Simulation summary

| Compound | Symmetry | System | Method | Remark | Binding energy to the dislocation (positive = attractive) for a mid-gap Fermi level, charge state +1 at the core and +2 in the bulk [eV] |
|---|---|---|---|---|---|
| SiC | P63mc | O on C's site at the Si core of the basal 30° Shockley partial, 4H polytype, Burgers vector 1/3⟨1-100⟩, line along ⟨11-20⟩, glide plane (0001), core structure: glide set, with its core atoms paired along the line, one defect per 12.3 Å of line | dielectric-dependent r2SCAN hybrid on r2SCAN geometries | the same calculation in r2SCAN missed its lab check in Si | 0.64 |